[r2SCAN+rVV10] tetragonal P42/nmc HfO2 with Be substituting 6.25% of the cation sites and charge-compensating vacancies on 3.12% of the O sites, zero stress, one Hf30Be2O62 special quasirandom structure (SQS) (remark: the tetragonal cell is distorted, and is tetragonal only on average): density = 10.060 g/cc, effective phonon frequency of the polar modes = 240 cm-1
[rev-vdW-DF2] solid Zr(C8H9)(C7H7) (C8H9 has SMILES C=CCc1ccc[cH-]1, C7H7 has SMILES C1=CC=C[CH-]C=C1), disordered molecular crystal modeled as ordered, space group P21/c, 4 formula units in the primitive cell: density = 1.576 g/cc, lattice parameter along the unique axis = 8.019 angstrom
[r2SCAN+rVV10] tetragonal P42/nmc Hf0.5Zr0.5O2 with Er substituting 18.8% of the cation sites and charge-compensating vacancies on 4.69% of the O sites, zero stress, one Hf13Zr13Er6O61 special quasirandom structure (SQS) (remark: the tetragonal cell is distorted, and is tetragonal only on average; nearer to cubic than to tetragonal): density = 8.449 g/cc, effective phonon frequency of the polar modes = 256 cm-1
[GGA-PBEsol] NiSi2 in Fm-3m, site-exchange disorder, LRO parameter 0.50, ordered = 1, random = 0 (remark: a cell changed shape, which a film might not allow; not fully relaxed): density = 4.70 g/cc, volume change relative to the perfect crystal with the same number of lattice sites (uncertainty at least 0.5 percentage points) = 3.7 %
[r2SCAN+rVV10] Ca-doped monoclinic HfO2 (P21/c) with Ca on 3.12% of cation sites and charge-compensating vacancies on 1.56% of O sites, ε_xx = ε_yy = +1% referred to the polar phase's (111) plane, this phase's own lowest-energy orientation, one SQS realization, Hf31CaO63: density = 10.382 g/cc, effective phonon frequency of the polar modes = 340 cm-1
[r2SCAN+rVV10] HfO2:Gd,Ti (P21/c monoclinic), Gd on 12.5% and Ti on 6.25% of cation sites, compensating vacancies on 3.12% of O sites, zero stress, one Hf26Gd4Ti2O62 special quasirandom structure (SQS): density = 9.479 g/cc, effective phonon frequency of the polar modes = 324 cm-1
[r2SCAN+rVV10] yttrium-doped wurtzite AlN (33.3% of cation sites), (0001)-oriented film at -2% biaxial strain, single Al32Y16N48 special quasirandom structure: density = 4.164 g/cc, effective polar-mode frequency perpendicular to the c-axis = 548 cm-1, effective polar phonon frequency parallel to c = 476 cm-1
[GGA-PBEsol] AlRh in Pm-3m, random distribution of aluminum vacancies, Al-site fraction 6%, overall site fraction 2.8/100: density = 8.22 g/cc, volume change relative to the perfect crystal with the same number of lattice sites (uncertainty at least 0.5 percentage points) = -1.1 %
[r2SCAN+rVV10] HfO2:Ce (Pca2₁, Ce on 6.25% of cation sites), (001)-oriented film at +3% biaxial strain, single Hf30Ce2O64 special quasirandom structure: density = 9.851 g/cc, effective phonon frequency of the polar modes = 266 cm-1
[r2SCAN+rVV10] 6.25 cat.% Y + 6.25 cat.% Ga co-doped tetragonal ZrO2 (P42/nmc) with compensating O vacancies on 3.12% of O sites, zero stress, one Zr28Y2Ga2O62 special quasirandom structure (SQS): density = 5.995 g/cc, effective phonon frequency of the polar modes = 262 cm-1
[r2SCAN+rVV10] monoclinic P21/c HfO2 with uncompensated V_O on 1.56% of the O sites, lattice-matched to the (001) plane of the polar phase at -2% biaxial strain, in its own lowest-energy orientation, Hf32O63 supercell: density = 10.508 g/cc, effective phonon frequency of the polar modes = 367 cm-1
[GGA-PBEsol] MoAl5 in R-3c, random distribution of Al on the Mo sublattice, Mo-site fraction 38%, overall site fraction 6.2/100: density = 3.65 g/cc, volume change relative to the perfect crystal with the same number of lattice sites (uncertainty at least 0.5 percentage points) = 2.6 %
[r2SCAN+rVV10] tetragonal P42/nmc HfO2 with Ca substituting 6.25% of the cation sites and charge-compensating vacancies on 3.12% of the O sites, ε_xx = ε_yy = 0% referred to the polar phase's (111) plane, this phase's own lowest-energy orientation, one SQS realization, Hf30Ca2O62 (remark: the tetragonal cell is distorted, and is tetragonal only on average): density = 9.956 g/cc, effective phonon frequency of the polar modes = 256 cm-1
[r2SCAN+rVV10] vacancy-compensated Yb-doped Pca2₁ Hf0.5Zr0.5O2, Yb on 6.25% of cation sites and vacancies on 1.56% of O sites, zero stress, one Hf15Zr15Yb2O63 special quasirandom structure (SQS): density = 8.296 g/cc, effective phonon frequency of the polar modes = 305 cm-1
[r2SCAN+rVV10] Al/Ta co-substituted Pca2₁ HfO2 (Al on 6.25% of cation sites, Ta on 6.25% of cation sites), zero stress, one Hf28Al2Ta2O64 special quasirandom structure (SQS): density = 10.214 g/cc, effective phonon frequency of the polar modes = 306 cm-1
[r2SCAN+rVV10] ZrO2:N in the monoclinic P21/c phase, N on 6.25% of the anion sublattice, compensating V_O on 3.12% of sites, variable-cell relaxation to zero stress, Zr32O58N4 supercell: density = 5.737 g/cc, effective phonon frequency of the polar modes = 353 cm-1
[r2SCAN+rVV10] tetragonal P42/nmc ZrO2 with Ga substituting 12.5% of the cation sites and charge-compensating vacancies on 3.12% of the O sites, ε_xx = ε_yy = -2% referred to the polar phase's (001) plane, this phase's own lowest-energy orientation, one SQS realization, Zr28Ga4O62 (remark: the tetragonal cell is distorted, and is tetragonal only on average): density = 6.026 g/cc, effective phonon frequency of the polar modes = 278 cm-1
[r2SCAN+rVV10] 12.5 cat.% Al + 6.25 cat.% Ge co-doped tetragonal HfO2 (P42/nmc) with compensating O vacancies on 3.12% of O sites, zero stress, one Hf26Al4Ge2O62 special quasirandom structure (SQS) (remark: the tetragonal cell is distorted, and is tetragonal only on average): density = 9.466 g/cc, effective phonon frequency of the polar modes = 287 cm-1
[GGA-PBEsol] W in Im-3m, random distribution of Al on the W sublattice, defect-to-lattice-site ratio 12.0:100: density = 17.8 g/cc, volume change relative to the perfect crystal with the same number of lattice sites (uncertainty at least 0.5 percentage points) = -0.8 %
[rev-vdW-DF2] solid Zr(C7H7)2Cl2 (C7H7 has SMILES C=Cc1cc[cH-]c1), molecular crystal, space group C2/c, 2 formula units per primitive cell: density = 1.729 g/cc, lattice parameter along the unique axis = 6.593 angstrom, lowest optical phonon frequency ω_opt(Γ) = 19 cm-1
[r2SCAN+rVV10] magnesium-doped wurtzite ZnO (33.3% of cation sites), (0001)-oriented film at -1% biaxial strain, single Zn32Mg16O48 special quasirandom structure: density = 4.843 g/cc, effective polar-mode frequency perpendicular to the c-axis = 448 cm-1, effective polar phonon frequency parallel to c = 422 cm-1
[r2SCAN+rVV10] t-phase ZrO2 (space group P42/nmc) with 12.5 cation% Ga and 12.5 cation% Nb, zero stress, one Zr24Ga4Nb4O64 special quasirandom structure (SQS) (remark: the tetragonal cell is distorted, and is tetragonal only on average): density = 6.012 g/cc
[r2SCAN+rVV10] Hf0.5Zr0.5O2:Ge (Pca2₁, Ge on 6.25% of cation sites), (111)-oriented film at -2% biaxial strain, single Hf15Zr15Ge2O64 special quasirandom structure: density = 8.277 g/cc, effective phonon frequency of the polar modes = 300 cm-1
[r2SCAN+rVV10] tetragonal P42/nmc ZrO2 with Mg substituting 3.12% of the cation sites and charge-compensating vacancies on 1.56% of the O sites, ε_xx = ε_yy = -1% referred to the polar phase's (001) plane, this phase's own lowest-energy orientation, one SQS realization, Zr31MgO63: density = 6.028 g/cc, effective phonon frequency of the polar modes = 222 cm-1
[r2SCAN+rVV10] scandium-doped wurtzite GaN (25% of cation sites), (0001)-oriented film at -3% biaxial strain, single Ga36Sc12N48 special quasirandom structure: density = 5.559 g/cc, effective polar-mode frequency perpendicular to the c-axis = 573 cm-1, effective polar phonon frequency parallel to c = 533 cm-1
[r2SCAN+rVV10] polar orthorhombic (Pca21) Hf0.5Zr0.5O2, (011) film at +1% biaxial strain, one quasi-random Hf16Zr16O64 cell: density = 8.174 g/cc, effective phonon frequency of the polar modes = 300 cm-1
[r2SCAN+rVV10] monoclinic (P21/c) HfO2 with Ti on 12.5% of the cation sites, clamped to the polar phase's (001) plane at 0% biaxial strain, in its own lowest orientation, one quasi-random Hf28Ti4O64 cell: density = 9.649 g/cc, effective phonon frequency of the polar modes = 334 cm-1
[r2SCAN+rVV10] Sc-doped monoclinic ZrO2 (P21/c) with 6.25% of cation sites doped, charge-compensating O vacancies on 1.56% of O sites and uncompensated O vacancies on a further 1.56%, zero stress, one Zr30Sc2O62 special quasirandom structure (SQS): density = 5.670 g/cc, effective phonon frequency of the polar modes = 352 cm-1
[r2SCAN+rVV10] Lu-doped monoclinic ZrO2 (P21/c) with Lu on 6.25% of cation sites and charge-compensating vacancies on 1.56% of O sites, ε_xx = ε_yy = +2% referred to the polar phase's (001) plane, this phase's own lowest-energy orientation, one SQS realization, Zr30Lu2O63: density = 5.993 g/cc, effective phonon frequency of the polar modes = 347 cm-1
[r2SCAN+rVV10] (Y, Nb) co-doped monoclinic ZrO2 (P21/c) with 12.5% Y and 12.5% Nb on the cation sites, zero stress, one Zr24Y4Nb4O64 special quasirandom structure (SQS): density = 5.812 g/cc, effective phonon frequency of the polar modes = 334 cm-1
[rev-vdW-DF2] solid Ca(hmds)2(tmeda), molecular crystal, space group C2/c, Z = 2 in the primitive cell, hypothetical structure based on the Sr analogue: density = 1.092 g/cc, lattice parameter along the unique axis = 17.287 angstrom
[r2SCAN+rVV10] tetragonal (P42/nmc) Hf0.25Zr0.75O2 with Gd on 12.5% of the cation sites and compensating vacancies on 3.12% of the O sites, stress-free, one quasi-random Zr21Hf7Gd4O62 cell (remark: the tetragonal cell is distorted, and is tetragonal only on average): density = 7.302 g/cc, effective phonon frequency of the polar modes = 240 cm-1